Simulation summary

According to r²SCAN, Ti₃O₄ (No. 139) has a V/N of 9.9 Å3/atom. At the r²SCAN level, WNbTlO₆ (No. 46) shows a V/N of 15.8 Å3/atom.